Simulation summary

Within PET-OMat-S (machine-learned potential), NiZn2Al (P63/mmc, no. 194) is found to have a formation energy of -0.27 eV per atom.
ordered Mg0.4Cd0.6Se0.2S0.2Te0.6 (C2221, no. 20) was studied in DFT-r2SCAN, where its formation energy equals -0.83 eV per atom.
In6AsSb5 (Pmm2, no. 25) was studied in DFT-PBEsol, where its formation energy equals -0.09 eV per atom.
NbIrCuAl (P-43m, no. 215) was studied in PET-OMAD-S (machine-learned potential), where its formation energy equals -0.40 eV per atom.